Relaxed structures from a DFT study of Al(N(CH3)2)3 adsorbed on Al/Ni-terminated NiAl(110) precovered with 2.4 acac per nm²

They can include metastable forms and reference structures, such as a clean host or a free molecule. Learned potentials proposed many of the starting structures, and made any amorphous part.

A slab (Al57C26H46N3Ni56O8), relaxed in rev-vdW-DF2 with the first 56 atoms held:
196
Lattice="14.112 0 0 -4.704 11.6418 0 0 0 27.5" pbc="T T F"
Ni 0 0 6
Ni 7.056 0 6
Al 4.704 0.832 6
Al 11.76 0.832 6
Ni 2.352 1.663 6
Ni 9.408 1.663 6
Al 0 2.495 6
Al 7.056 2.495 6
Ni 4.704 3.326 6
Ni 11.76 3.326 6
Al 2.352 4.158 6
Al 9.408 4.158 6
Ni 0 4.989 6
Ni 7.056 4.989 6
Al -2.352 5.821 6
Al 4.704 5.821 6
Ni 2.352 6.652 6
Ni 9.408 6.652 6
Al 0 7.484 6
Al 7.056 7.484 6
Ni -2.352 8.316 6
Ni 4.704 8.316 6
Al 2.352 9.147 6
Al 9.408 9.147 6
Ni 0 9.979 6
Ni 7.056 9.979 6
Al -2.352 10.81 6
Al 4.704 10.81 6
Ni 3.528 0 8.037
Ni 10.584 0 8.037
Al 1.176 0.832 8.037
Al 8.232 0.832 8.037
Ni 5.88 1.663 8.037
Ni 12.936 1.663 8.037
Al 3.528 2.495 8.037
Al 10.584 2.495 8.037
Ni 1.176 3.326 8.037
Ni 8.232 3.326 8.037
Al -1.176 4.158 8.037
Al 5.88 4.158 8.037
Ni 3.528 4.989 8.037
Ni 10.584 4.989 8.037
Al 1.176 5.821 8.037
Al 8.232 5.821 8.037
Ni -1.176 6.652 8.037
Ni 5.88 6.652 8.037
Al 3.528 7.484 8.037
Al 10.584 7.484 8.037
Ni 1.176 8.316 8.037
Ni 8.232 8.316 8.037
Al -1.176 9.147 8.037
Al 5.88 9.147 8.037
Ni -3.528 9.979 8.037
Ni 3.528 9.979 8.037
Al 1.176 10.81 8.037
Al 8.232 10.81 8.037
Al 11.76 0.851 10.042
Ni 9.444 1.68 10.025
Al -0.031 2.478 10.014
Al 2.323 4.13 10.043
Al 9.423 4.173 10.03
Ni -0.058 4.968 10.023
Al 11.748 5.808 10.037
Ni 9.453 6.699 10.045
Al -0.006 7.466 10.038
Al 7.096 7.51 9.976
Al 9.412 9.143 10.045
Ni 7.097 10.005 10.042
Al -2.385 10.786 9.95
Ni 9.364 11.609 10.021
Al 4.715 0.856 10.076
Ni 2.348 1.69 10.059
Al 7.062 2.512 10.093
Ni 11.756 3.331 10.08
Al 4.713 5.79 10.121
Ni 2.365 6.619 10.051
Ni -2.356 8.289 10.059
Al 2.377 9.145 10.089
Ni -0.022 9.958 10.068
Al 4.71 10.815 10.089
Ni 2.373 11.636 10.102
Ni 7.048 4.981 10.152
Ni 4.722 8.321 10.158
Ni 4.694 3.305 10.376
Ni -1.381 11.618 11.804
Ni 0.976 3.301 11.941
Ni -1.259 6.624 11.935
Ni 6.08 6.784 11.895
Ni -3.484 9.943 11.895
Ni 10.685 0.077 11.97
Al 1.078 0.817 12.034
Ni 5.991 1.623 12.032
Ni 12.894 1.715 11.968
Ni 8.417 3.357 11.969
Ni 3.332 4.887 11.984
Ni 10.623 4.973 11.961
Ni 1.285 8.074 11.957
Ni 8.262 8.357 11.991
Al 8.338 0.885 12.115
Al 1.073 5.741 12.108
Al 8.347 5.886 12.088
Al 5.972 9.258 12.111
Al 1.107 10.825 12.069
Al 3.582 7.35 12.175
Al -1.133 9.136 12.199
Ni 3.522 10.062 12.159
Al 5.929 4.284 12.389
Al 3.373 2.369 12.479
Al 10.615 7.483 12.548
Al 8.301 10.859 12.46
Al -1.23 4.194 12.642
Al 10.628 2.503 12.678
O 0.148 9.925 13.468
O 4.818 1.826 13.739
O 4.486 4.746 13.658
C 1.199 8.895 13.737
O 6.962 4.004 13.949
O 3.912 7.746 13.932
C 2.46 9.672 13.939
O 2.353 2.66 14.098
C 3.713 9.061 14.169
Al 8.583 8.681 14.328
H -3.255 10.606 14.34
O -1.161 4.392 14.499
H 2.343 10.596 14.509
N 8.734 10.627 14.48
O 10.586 2.408 14.553
N 10.276 7.66 14.559
H 0.732 0.547 14.656
H 8.966 5.984 14.711
H -0.078 7.472 14.74
H -2.233 9.042 14.849
H 6.834 0.92 14.921
H 6.368 6.777 14.864
C -4.058 11.114 14.89
H 6.724 11.166 14.891
C 4.74 1.358 14.954
C 4.389 4.729 14.96
H 2.278 5.035 14.959
H 10.674 5.608 14.993
C 0.797 8.097 14.956
H 12.621 0.821 15.09
H 5.667 9.366 15.085
C 6.689 3.937 15.217
C 9.893 6.367 15.166
C 4.618 9.676 15.196
H 4.547 10.771 15.16
C 7.737 11.385 15.246
C 2.446 2.139 15.278
H 1.622 7.438 15.25
C -2.696 8.173 15.334
H -1.924 7.393 15.41
H 3.267 6.393 15.539
C 5.969 0.796 15.588
C 3.159 5.296 15.566
C 3.561 1.413 15.697
H 0.366 2.445 15.685
H 8.246 2.598 15.681
C 5.439 4.256 15.745
C 10.915 2.479 15.787
C -1.38 4.266 15.755
N 7.563 8.229 15.791
H 0.564 8.773 15.806
H 1.109 11.37 15.806
C 6.669 7.109 15.871
H -3.904 10.985 15.981
C 7.821 3.521 16.091
H 8.625 4.272 16.06
H 9.491 0.91 16.229
C 1.318 2.405 16.229
H 0.329 5.503 16.193
H 4.287 9.333 16.197
H 9.719 6.481 16.253
H 7.802 11.168 16.327
C 11.845 3.364 16.359
H 7.131 6.25 16.406
H 5.735 7.348 16.428
H -3 8.459 16.36
H 6.166 1.299 16.547
H 3.035 4.971 16.608
H 3.573 1.002 16.707
C 10.235 1.524 16.748
H 1.467 3.385 16.707
C -0.608 5.19 16.667
H 5.307 4.23 16.827
H -1.205 6.097 16.857
H 1.267 1.645 17.02
H 7.508 3.372 17.133
C 7.968 8.652 17.112
H 8.755 9.422 17.072
H 10.981 0.858 17.207
H 11.889 3.334 17.449
H 9.749 2.074 17.567
H -0.405 4.723 17.64
H 8.372 7.806 17.718
H 7.119 9.073 17.698

A slab (Al57C26H46N3Ni56O8), relaxed in rev-vdW-DF2 with the first 56 atoms held:
196
Lattice="14.112 0 0 -4.704 11.6418 0 0 0 27.5" pbc="T T F"
Ni 0 0 6
Ni 7.056 0 6
Al 4.704 0.832 6
Al 11.76 0.832 6
Ni 2.352 1.663 6
Ni 9.408 1.663 6
Al 0 2.495 6
Al 7.056 2.495 6
Ni 4.704 3.326 6
Ni 11.76 3.326 6
Al 2.352 4.158 6
Al 9.408 4.158 6
Ni 0 4.989 6
Ni 7.056 4.989 6
Al -2.352 5.821 6
Al 4.704 5.821 6
Ni 2.352 6.652 6
Ni 9.408 6.652 6
Al 0 7.484 6
Al 7.056 7.484 6
Ni -2.352 8.316 6
Ni 4.704 8.316 6
Al 2.352 9.147 6
Al 9.408 9.147 6
Ni 0 9.979 6
Ni 7.056 9.979 6
Al -2.352 10.81 6
Al 4.704 10.81 6
Ni 3.528 0 8.037
Ni 10.584 0 8.037
Al 1.176 0.832 8.037
Al 8.232 0.832 8.037
Ni 5.88 1.663 8.037
Ni 12.936 1.663 8.037
Al 3.528 2.495 8.037
Al 10.584 2.495 8.037
Ni 1.176 3.326 8.037
Ni 8.232 3.326 8.037
Al -1.176 4.158 8.037
Al 5.88 4.158 8.037
Ni 3.528 4.989 8.037
Ni 10.584 4.989 8.037
Al 1.176 5.821 8.037
Al 8.232 5.821 8.037
Ni -1.176 6.652 8.037
Ni 5.88 6.652 8.037
Al 3.528 7.484 8.037
Al 10.584 7.484 8.037
Ni 1.176 8.316 8.037
Ni 8.232 8.316 8.037
Al -1.176 9.147 8.037
Al 5.88 9.147 8.037
Ni -3.528 9.979 8.037
Ni 3.528 9.979 8.037
Al 1.176 10.81 8.037
Al 8.232 10.81 8.037
Al 11.773 0.824 9.991
Al -0.005 2.498 10.019
Al 7.068 2.487 10.023
Al 2.36 4.169 10.009
Al 9.408 4.165 10.049
Ni -0.007 5.003 9.987
Al -2.345 5.827 10.019
Al 4.7 5.828 10.043
Al -0.015 7.492 10.026
Al 7.023 7.468 10.012
Al 9.385 9.139 10.05
Al -2.354 10.793 9.971
Al 4.715 0.854 10.079
Ni 2.339 1.649 10.116
Ni 9.431 1.665 10.117
Ni 4.747 3.334 10.1
Ni 11.745 3.336 10.119
Ni 7.05 5.001 10.098
Ni 2.36 6.688 10.084
Ni 9.385 6.662 10.088
Ni -2.396 8.289 10.062
Ni 4.695 8.34 10.144
Al 2.373 9.148 10.07
Ni 0.034 10.025 10.063
Ni 7.041 9.956 10.075
Al 4.693 10.794 10.068
Ni -4.691 11.617 10.093
Ni 2.35 11.619 10.113
Ni 12.941 1.605 11.867
Ni 1.142 3.376 11.875
Ni 8.156 3.394 11.897
Ni 3.523 4.993 11.919
Ni 10.58 5.106 11.894
Ni 5.854 6.671 11.941
Ni 1.127 8.312 11.933
Ni 8.136 8.27 11.888
Ni -3.486 9.987 11.865
Ni -1.274 11.595 11.926
Ni 5.993 11.623 11.878
Ni 5.99 1.758 11.975
Ni -1.202 6.638 11.952
Al 3.511 2.561 12.146
Al 1.129 5.799 12.109
Al -1.158 9.133 12.056
Ni 3.52 9.976 12.089
Al 8.325 0.805 12.181
Al -1.176 4.17 12.212
Al 1.157 0.855 12.288
Al 10.622 2.494 12.26
Al 1.248 10.769 12.252
Al 8.277 10.792 12.33
Al 8.198 5.849 12.385
Al 3.466 7.416 12.403
Al 10.596 7.519 12.376
Al 5.882 9.16 12.482
Al 5.847 4.214 12.557
O 5.524 0.37 13.553
O 9.312 1.965 13.63
O 11.63 3.396 13.695
C 4.094 0.336 13.775
O 1.327 1.145 14.13
O 10.467 8.127 14.133
O 8.956 10.494 14.059
C 3.63 1.682 14.211
O 8.274 5.651 14.213
O 5.823 3.973 14.443
N 3.236 7.454 14.431
C 2.3 1.933 14.533
H 1.212 8.123 14.502
Al 3.772 9.338 14.45
N 5.735 9.383 14.528
H 5.239 11.438 14.54
H 4.389 2.341 14.633
H -0.508 9.973 14.617
H 1.113 3.684 14.707
H 5.046 6.398 14.694
H 6.957 11.132 14.723
H 1.424 6.38 14.787
H 6.544 7.449 14.827
H -2.057 10.832 14.838
C -0.973 10.949 14.827
C 9.279 2.173 14.947
C 11.417 3.455 15.002
H 3.594 5.466 15.031
C 1.87 7.377 14.979
C 5.968 10.764 15.006
H 7.216 1.667 15.082
C 4.051 6.463 15.142
H -1.319 7.671 15.075
H 7.69 8.757 15.082
C 6.642 8.459 15.236
C -3.222 8.628 15.237
C 1.868 3.139 15.3
H -1.382 5.112 15.292
C 9.367 10.623 15.271
H 1.451 10.953 15.426
H 13.187 0.938 15.456
H 2.701 3.816 15.51
C 8.248 5.491 15.48
C 10.293 2.882 15.593
C 8.147 1.555 15.664
C 6.153 4.096 15.682
H 10.299 5.966 15.699
H 8.312 0.459 15.763
H -0.731 3.555 15.817
C -1.649 4.163 15.79
H -0.654 11.28 15.837
C -2.001 8.012 15.872
C -3.841 9.723 15.86
C 13.586 0.147 16.101
H 1.884 7.55 16.071
N 3.182 9.989 16.085
H 5.853 10.828 16.104
C 7.248 4.808 16.181
H 4.137 6.704 16.22
H 1.408 2.827 16.254
C 9.371 6.094 16.266
H 6.442 8.429 16.323
C 1.86 10.504 16.337
H 9.198 7.176 16.385
H 5.255 2.304 16.491
H -2.278 7.128 16.467
H -1.483 8.718 16.533
H 0.3 0.551 16.704
H 8.024 1.98 16.669
H 10.192 2.995 16.673
C 5.302 3.382 16.707
H 4.271 3.762 16.685
H 1.15 9.723 16.695
H 12.139 4.355 16.821
H -3.46 9.999 16.845
H 8.093 11.454 16.794
H 4.773 9.077 17.149
H 1.872 11.293 17.123
H 7.374 4.781 17.263
H 9.466 5.643 17.263
C 3.788 9.533 17.319
H 5.699 3.521 17.72
H 3.16 8.775 17.842
H 3.926 10.37 18.039

A slab (Al57C26H46N3Ni56O8), relaxed in rev-vdW-DF2 with the first 56 atoms held:
196
Lattice="14.112 0 0 -4.704 11.6418 0 0 0 27.5" pbc="T T F"
Ni 0 0 6
Ni 7.056 0 6
Al 4.704 0.832 6
Al 11.76 0.832 6
Ni 2.352 1.663 6
Ni 9.408 1.663 6
Al 0 2.495 6
Al 7.056 2.495 6
Ni 4.704 3.326 6
Ni 11.76 3.326 6
Al 2.352 4.158 6
Al 9.408 4.158 6
Ni 0 4.989 6
Ni 7.056 4.989 6
Al -2.352 5.821 6
Al 4.704 5.821 6
Ni 2.352 6.652 6
Ni 9.408 6.652 6
Al 0 7.484 6
Al 7.056 7.484 6
Ni -2.352 8.316 6
Ni 4.704 8.316 6
Al 2.352 9.147 6
Al 9.408 9.147 6
Ni 0 9.979 6
Ni 7.056 9.979 6
Al -2.352 10.81 6
Al 4.704 10.81 6
Ni 3.528 0 8.037
Ni 10.584 0 8.037
Al 1.176 0.832 8.037
Al 8.232 0.832 8.037
Ni 5.88 1.663 8.037
Ni 12.936 1.663 8.037
Al 3.528 2.495 8.037
Al 10.584 2.495 8.037
Ni 1.176 3.326 8.037
Ni 8.232 3.326 8.037
Al -1.176 4.158 8.037
Al 5.88 4.158 8.037
Ni 3.528 4.989 8.037
Ni 10.584 4.989 8.037
Al 1.176 5.821 8.037
Al 8.232 5.821 8.037
Ni -1.176 6.652 8.037
Ni 5.88 6.652 8.037
Al 3.528 7.484 8.037
Al 10.584 7.484 8.037
Ni 1.176 8.316 8.037
Ni 8.232 8.316 8.037
Al -1.176 9.147 8.037
Al 5.88 9.147 8.037
Ni -3.528 9.979 8.037
Ni 3.528 9.979 8.037
Al 1.176 10.81 8.037
Al 8.232 10.81 8.037
Al 4.704 0.809 10.048
Ni 2.355 1.678 10.003
Ni 9.424 1.659 10.038
Al -0.03 2.448 10.04
Ni 11.788 3.304 10.046
Al 2.368 4.171 10.024
Al 9.456 4.188 9.998
Al 7.055 7.495 9.966
Ni 4.67 8.313 10.032
Al 2.323 9.152 10.027
Al 9.42 9.168 10.013
Ni 7.046 10.033 10.046
Al -2.33 10.83 10.012
Ni 2.317 11.622 10.025
Al 11.729 0.804 10.101
Al 7.03 2.481 10.086
Ni -0.069 4.948 10.125
Al -2.349 5.841 10.091
Al 4.722 5.798 10.067
Ni 2.4 6.675 10.071
Ni 9.404 6.667 10.105
Al -0.022 7.463 10.083
Ni -2.323 8.315 10.108
Ni -0.013 9.957 10.112
Al 4.709 10.825 10.082
Ni 9.367 11.632 10.078
Ni 7.112 4.989 10.192
Ni 4.72 3.302 10.253
Ni 1.167 3.297 11.845
Ni 8.132 8.423 11.822
Ni 8.398 3.33 11.854
Ni 5.923 6.79 11.853
Ni 3.439 9.95 11.929
Ni -3.452 10.021 11.889
Al 8.174 0.791 12.027
Ni 5.789 1.462 12.03
Ni 10.726 4.814 12
Ni 3.478 5.004 11.954
Al 1.139 5.867 12.023
Ni 1.18 8.35 11.961
Ni -1.16 11.604 11.974
Al 1.197 0.846 12.099
Ni 12.886 1.544 12.07
Al 10.641 2.461 12.102
Al 5.828 9.188 12.066
Ni 10.521 0.012 12.246
Al 3.459 2.399 12.24
Al 6.026 4.173 12.248
Ni -1.258 6.732 12.152
Al 10.481 7.638 12.164
Al -1.129 3.954 12.307
Al 8.303 5.921 12.311
Al 3.514 7.548 12.327
Al 8.38 10.758 12.419
Al -1.174 9.195 12.497
Al 1.192 10.732 12.717
O 9.614 6.604 13.534
O 6.971 5.365 13.627
O 6.062 2.922 13.658
O 3.511 3.626 13.685
C 10.648 5.573 13.814
O 3.895 6.467 13.834
O -0.753 4.477 14.012
C -2.217 6.365 14.02
C -0.959 5.778 14.25
N 10.223 0.154 14.398
Al 12.032 0.831 14.399
O -1.369 9.305 14.36
N 8.504 10.898 14.441
H 8.257 0.977 14.544
H 9.569 2.183 14.534
H -2.374 7.314 14.541
H 7.388 9.114 14.571
H 5.667 9.685 14.618
H 4.018 10.314 14.594
O 1.383 10.557 14.595
H 0.575 0.768 14.653
H -3.494 10.748 14.702
C 9.295 1.18 14.889
C 3.107 3.79 14.92
H 9.251 4.307 14.889
C 5.045 10.524 14.945
C 5.975 3.061 14.96
C 10.241 4.766 15.029
C 6.783 5.383 14.959
H 1.044 6.015 14.96
H 9.071 8.944 15.005
C -4.337 11.389 15.009
H 1.347 2.661 15.085
C 3.511 6.275 15.072
H 0.05 7.489 15.135
C 8.205 9.621 15.092
H 4.891 1.239 15.184
H 10.969 3.963 15.219
C 0.041 6.396 15.182
H 2.813 1.683 15.28
H 6.466 7.444 15.257
H 2.666 8.2 15.359
C 2.359 2.655 15.53
H 8.151 6.94 15.46
C 6.281 4.268 15.597
C 3.188 5.021 15.59
C -1.293 9.464 15.627
C 5.627 1.846 15.733
H -0.656 3.302 15.696
C 7.11 6.643 15.661
H 6.53 1.229 15.839
C 1.045 10.418 15.824
H 10.202 5.418 15.926
C 3.342 7.512 15.896
H -3.311 8.722 15.881
H 9.284 1.21 15.998
H 4.307 8.036 16.002
N 12.214 1.642 16.05
H 5.04 10.535 16.056
H -4.403 11.43 16.112
H -0.203 6.076 16.215
H 7.951 9.746 16.163
C -0.207 10.02 16.313
C -1.082 2.731 16.526
C -2.416 8.915 16.48
H 2.951 11.228 16.472
H 2.256 2.756 16.619
H 2.845 5.01 16.626
H 5.255 2.092 16.737
H 6.132 4.324 16.675
H 6.946 6.553 16.743
H 11.13 0.017 16.881
H 2.937 7.297 16.894
H -2.095 7.962 16.934
C 2.106 10.666 16.877
C 11.705 0.901 17.187
H -0.251 2.368 17.176
H 12.441 3.44 17.154
H -2.665 9.605 17.299
H 2.489 9.703 17.251
H -0.303 10.025 17.401
H 1.682 11.202 17.738
H 12.529 0.542 17.848
H 11.044 1.527 17.83

A slab (Al57C26H46N3Ni56O8), relaxed in rev-vdW-DF2 with the first 56 atoms held:
196
Lattice="14.112 0 0 -4.704 11.6418 0 0 0 27.5" pbc="T T F"
Ni 0 0 6
Ni 7.056 0 6
Al 4.704 0.832 6
Al 11.76 0.832 6
Ni 2.352 1.663 6
Ni 9.408 1.663 6
Al 0 2.495 6
Al 7.056 2.495 6
Ni 4.704 3.326 6
Ni 11.76 3.326 6
Al 2.352 4.158 6
Al 9.408 4.158 6
Ni 0 4.989 6
Ni 7.056 4.989 6
Al -2.352 5.821 6
Al 4.704 5.821 6
Ni 2.352 6.652 6
Ni 9.408 6.652 6
Al 0 7.484 6
Al 7.056 7.484 6
Ni -2.352 8.316 6
Ni 4.704 8.316 6
Al 2.352 9.147 6
Al 9.408 9.147 6
Ni 0 9.979 6
Ni 7.056 9.979 6
Al -2.352 10.81 6
Al 4.704 10.81 6
Ni 3.528 0 8.037
Ni 10.584 0 8.037
Al 1.176 0.832 8.037
Al 8.232 0.832 8.037
Ni 5.88 1.663 8.037
Ni 12.936 1.663 8.037
Al 3.528 2.495 8.037
Al 10.584 2.495 8.037
Ni 1.176 3.326 8.037
Ni 8.232 3.326 8.037
Al -1.176 4.158 8.037
Al 5.88 4.158 8.037
Ni 3.528 4.989 8.037
Ni 10.584 4.989 8.037
Al 1.176 5.821 8.037
Al 8.232 5.821 8.037
Ni -1.176 6.652 8.037
Ni 5.88 6.652 8.037
Al 3.528 7.484 8.037
Al 10.584 7.484 8.037
Ni 1.176 8.316 8.037
Ni 8.232 8.316 8.037
Al -1.176 9.147 8.037
Al 5.88 9.147 8.037
Ni -3.528 9.979 8.037
Ni 3.528 9.979 8.037
Al 1.176 10.81 8.037
Al 8.232 10.81 8.037
Ni 2.365 1.679 10.031
Ni 9.423 1.679 10.03
Al 0.006 2.489 10.03
Al 7.064 2.49 10.028
Al 2.354 4.161 10.047
Al 9.411 4.16 10.048
Al -2.353 5.824 10.042
Al 4.704 5.824 10.043
Ni 2.352 6.654 9.992
Ni 9.408 6.653 9.993
Al 0.007 7.482 10.049
Al 7.062 7.481 10.046
Al 2.348 9.14 10.042
Al 9.403 9.139 10.045
Al -2.359 10.811 10.034
Al 4.697 10.812 10.037
Ni 2.336 11.625 10.039
Ni 9.392 11.624 10.037
Al 4.707 0.832 10.056
Al 11.763 0.832 10.055
Ni 4.71 3.331 10.143
Ni 11.765 3.33 10.143
Ni -0.021 4.973 10.06
Ni 7.036 4.974 10.06
Ni -2.331 8.328 10.057
Ni 4.726 8.33 10.06
Ni -0.004 9.976 10.146
Ni 7.052 9.976 10.146
Ni 5.914 1.677 11.917
Ni 12.965 1.674 11.921
Ni 1.169 3.317 11.925
Ni 8.227 3.316 11.926
Ni 3.537 4.994 11.928
Ni 10.593 4.993 11.928
Ni -1.172 6.645 11.929
Ni 5.888 6.648 11.931
Ni 1.189 8.314 11.942
Ni 8.236 8.305 11.942
Ni -3.536 9.966 11.924
Ni 3.516 9.967 11.925
Ni -1.191 11.63 11.911
Ni 5.867 11.633 11.914
Al 1.182 0.822 12.149
Al 8.242 0.823 12.149
Al 1.201 5.828 12.154
Al 8.257 5.825 12.158
Al 3.517 7.464 12.162
Al 10.571 7.464 12.162
Al 3.519 2.459 12.378
Al 10.575 2.462 12.392
Al -1.147 4.16 12.425
Al 5.91 4.162 12.425
Al -1.188 9.112 12.395
Al 5.869 9.117 12.408
Al 1.192 10.822 12.417
Al 8.252 10.816 12.403
O 3.627 2.623 14.218
O 10.667 2.639 14.233
O -1.153 9.224 14.239
O -1.142 4.274 14.28
O 5.916 4.267 14.279
O 5.812 9.188 14.259
O 8.137 10.842 14.256
O 1.121 10.935 14.267
H -3.646 9.947 14.897
H 1.153 3.385 14.98
H 8.207 3.365 15.032
H 3.341 9.989 15.012
H 13.111 1.704 15.068
H 6.066 1.746 15.209
C 3.254 3.361 15.203
C 10.312 3.375 15.225
H -1.025 6.801 15.179
H 6.009 6.792 15.2
C -1.552 10.008 15.182
C 5.448 9.999 15.192
C 7.504 11.437 15.206
C -1.75 4.815 15.278
C 5.301 4.801 15.277
C 0.492 11.46 15.258
C 6.22 11.079 15.643
C 4.041 4.391 15.74
C -2.925 9.744 15.714
C -0.782 11.06 15.694
C 12.935 0.938 15.847
C 1.89 3.08 15.75
C 8.959 3.091 15.798
C 11.106 4.406 15.752
C 4.096 9.74 15.784
C 5.907 0.942 15.949
H 1.763 1.996 15.888
C -1.042 5.973 15.914
C 6.004 5.954 15.924
H 8.849 2.009 15.965
H -3.034 8.676 15.959
H 3.975 8.667 15.996
H 0.01 5.712 16.107
H 7.059 5.7 16.107
H -0.187 0.595 16.187
H 6.903 0.601 16.273
H 10.506 0.032 16.454
H -1.203 11.612 16.534
H 3.635 4.926 16.599
H 10.707 4.943 16.614
H -3.179 10.361 16.586
H 12.384 1.388 16.685
H 1.682 3.612 16.689
H 8.757 3.642 16.727
H 3.902 10.33 16.689
H 5.352 1.337 16.809
H -1.523 6.314 16.84
H 7.504 8.469 16.77
H 5.528 6.281 16.858
H 9.095 8.97 17.384
C 8.117 8.573 17.688
H 1.988 0.809 18.144
H 8.274 7.553 18.099
H 5.488 8.835 18.254
H 10.246 1.784 18.504
H 10.06 0.011 18.611
H 0.497 1.67 18.594
N 7.486 9.447 18.663
H -2.463 10.056 18.769
C 1.202 0.893 18.923
C 6.201 8.937 19.098
Al 8.155 11.045 19.102
N -4.178 11.269 19.132
C 10.4 0.9 19.16
C -3.256 10.218 19.527
N 11.787 0.764 19.562
H 6.303 7.932 19.557
H 12.189 2.849 19.748
H 10.325 9.265 19.666
H 1.706 1.257 19.843
H 5.745 9.598 19.849
H 9.733 1.03 20.036
C 12.234 1.908 20.337
H -2.743 10.461 20.48
H 13.27 1.773 20.679
H 11.602 2.058 21.234

A slab (Al57C26H46N3Ni56O8), relaxed in rev-vdW-DF2 with the first 56 atoms held:
196
Lattice="14.112 0 0 -4.704 11.6418 0 0 0 30" pbc="T T F"
Ni 0 0 6
Ni 7.056 0 6
Al 4.704 0.832 6
Al 11.76 0.832 6
Ni 2.352 1.663 6
Ni 9.408 1.663 6
Al 0 2.495 6
Al 7.056 2.495 6
Ni 4.704 3.326 6
Ni 11.76 3.326 6
Al 2.352 4.158 6
Al 9.408 4.158 6
Ni 0 4.989 6
Ni 7.056 4.989 6
Al -2.352 5.821 6
Al 4.704 5.821 6
Ni 2.352 6.652 6
Ni 9.408 6.652 6
Al 0 7.484 6
Al 7.056 7.484 6
Ni -2.352 8.316 6
Ni 4.704 8.316 6
Al 2.352 9.147 6
Al 9.408 9.147 6
Ni 0 9.979 6
Ni 7.056 9.979 6
Al -2.352 10.81 6
Al 4.704 10.81 6
Ni 3.528 0 8.037
Ni 10.584 0 8.037
Al 1.176 0.832 8.037
Al 8.232 0.832 8.037
Ni 5.88 1.663 8.037
Ni 12.936 1.663 8.037
Al 3.528 2.495 8.037
Al 10.584 2.495 8.037
Ni 1.176 3.326 8.037
Ni 8.232 3.326 8.037
Al -1.176 4.158 8.037
Al 5.88 4.158 8.037
Ni 3.528 4.989 8.037
Ni 10.584 4.989 8.037
Al 1.176 5.821 8.037
Al 8.232 5.821 8.037
Ni -1.176 6.652 8.037
Ni 5.88 6.652 8.037
Al 3.528 7.484 8.037
Al 10.584 7.484 8.037
Ni 1.176 8.316 8.037
Ni 8.232 8.316 8.037
Al -1.176 9.147 8.037
Al 5.88 9.147 8.037
Ni -3.528 9.979 8.037
Ni 3.528 9.979 8.037
Al 1.176 10.81 8.037
Al 8.232 10.81 8.037
Al 11.756 0.846 10.044
Al -0.017 2.481 10.011
Al 2.329 4.123 10.024
Ni -0.042 4.976 10.025
Al -2.344 5.826 10.03
Ni 2.371 6.611 10.037
Ni 9.456 6.69 9.993
Al 7.112 7.526 9.986
Ni 7.075 10.008 10.015
Al -2.396 10.779 9.986
Ni 9.391 11.632 9.997
Al 4.697 0.829 10.061
Ni 2.343 1.666 10.072
Ni 9.431 1.688 10.081
Al 7.06 2.505 10.088
Ni 11.77 3.34 10.138
Al 9.426 4.172 10.057
Ni 7.068 4.989 10.121
Al 4.714 5.767 10.13
Al 0.013 7.471 10.05
Ni -2.334 8.309 10.056
Ni 4.702 8.292 10.145
Al 2.365 9.131 10.093
Al 9.427 9.158 10.062
Ni -0.032 9.949 10.081
Al 4.686 10.791 10.089
Ni 2.351 11.62 10.096
Ni 4.694 3.276 10.303
Ni -1.353 11.61 11.834
Ni 12.957 1.696 11.939
Ni 1.055 3.268 11.929
Ni 10.652 5.027 11.947
Ni -1.203 6.642 11.942
Ni 6.104 6.792 11.882
Ni 10.639 0.02 11.956
Ni 5.934 1.569 11.995
Ni 8.374 3.334 11.999
Ni 3.328 4.734 12.007
Ni 1.318 8.054 11.99
Ni 8.294 8.377 11.989
Ni -3.502 9.961 11.995
Al 8.296 0.806 12.105
Al 1.126 5.709 12.119
Al 8.367 5.924 12.084
Al 5.953 9.219 12.108
Al 1.096 10.803 12.098
Al 1.082 0.775 12.15
Al 3.595 7.257 12.175
Al 10.628 7.498 12.239
Ni 3.476 9.957 12.18
Al 8.25 10.841 12.203
Al 5.929 4.288 12.274
Al -1.137 9.153 12.278
Al 10.626 2.479 12.384
Al 3.372 2.312 12.612
Al -1.179 4.178 12.58
O 0.239 9.867 13.518
O 7.183 3.954 13.695
O 4.657 4.685 13.65
O 4.976 1.977 13.758
C 1.232 8.804 13.805
O 3.878 7.506 13.968
C 2.535 9.496 14.079
O 10.891 2.68 14.193
O 2.403 2.244 14.27
C 3.728 8.786 14.317
O -1.023 4.458 14.418
H 7.174 1.14 14.683
H 2.45 10.428 14.654
H -0.235 7.521 14.759
C 7.191 4.394 14.931
C 4.772 4.884 14.932
H 11.076 0.16 15.006
C 5.073 1.478 14.963
H 9.253 4.918 15.045
H 2.668 5.188 15.012
C 0.737 7.986 14.982
H 5.78 9.065 14.954
H 1.456 7.185 15.207
C 11.339 2.223 15.308
C 4.754 9.285 15.291
C 2.653 1.598 15.363
C 6.442 1.209 15.504
H 4.644 10.357 15.48
H 0.842 0.536 15.639
C -1.091 4.037 15.627
C 8.505 4.351 15.631
C 6.027 4.838 15.557
C 3.946 1.222 15.744
H 8.881 3.316 15.658
C 3.516 5.115 15.706
H 9.689 0.939 15.777
C 10.791 0.912 15.768
H 0.634 8.633 15.878
H 6.452 0.286 16.101
C 12.282 2.924 16.065
C 1.465 1.254 16.203
H 6.743 2.038 16.166
H 4.605 8.739 16.242
H 0.766 4.878 16.284
H 3.587 6.038 16.3
H 0.841 2.144 16.359
H 3.348 4.272 16.397
C -0.278 4.817 16.625
H 8.442 4.753 16.65
H 6.083 5.112 16.611
H 4.088 0.732 16.707
H -0.658 5.85 16.669
H 11.169 0.609 16.753
H 12.459 2.579 17.084
H 1.746 0.81 17.166
H -0.318 4.379 17.63
H 9.567 2.68 18.327
H 10.807 4.818 18.536
H 10.797 1.9 19.353
C 9.848 2.476 19.381
H 12.018 4.085 19.616
C 11.017 4.566 19.595
H 7.05 3.347 19.675
H 9.078 1.824 19.818
N 9.991 3.7 20.148
H 11.085 5.507 20.158
H 6.256 2.04 20.596
C 6.534 3.114 20.618
H 5.588 3.691 20.634
Al 9.033 4.08 21.614
N 7.372 3.434 21.76
H 11.724 4.602 22.483
N 9.719 5.12 22.895
C 6.704 3.165 23.02
H 11.493 6.293 23.004
H 6.411 2.099 23.105
H 5.778 3.765 23.132
C 11.142 5.251 23.152
H 7.854 5.851 23.558
H 9.193 7.018 23.689
C 8.925 5.946 23.784
H 7.362 3.398 23.869
H 11.394 4.97 24.194
H 9.074 5.67 24.848
